Simulation summary

Q: What does RPBE give for Sc at the Σ5 (001) twist GB in bcc Mo (area per solute atom of 0.99 nm²) (remark: the same calculation in r2SCAN missed its lab check)?
A: The segregation energy from a substitutional site in bulk Mo (negative if bound) (most stable site) is -0.40 eV.